With PBEsol+DMFT, we obtain for a film, in (010) orientation, of PtNi2 (approx. thickness 11 Å, Fe instead of the outermost Ni) a highest long-lived on-site d-electron moment in the paramagnetic (PM) phase of 2.869 μ_B and a largest instantaneous d-shell magnetic moment of 2.999 μ_B. Calculations on Ga substituting for Zn in Zn2SbNi3O8 (R-3m) (1 in 4) with PBEsol (remark: not the ground state) yield a substitution energy E_sub of -0.55 eV. With r2SCAN, we obtain for a Nb(Pt) center in 1T-platinum disulfide (1 of 9 replaced) (remark: doubtful: it includes the strain energy of another functional's geometry) a substitution energy E_sub of -0.95 eV. With HISS, we obtain for a (110)-oriented Sr2Mn2SnO8 surface (C2/m) (d_slab = 15.5 Å) a valence band maximum below the vacuum level of 6.63 eV.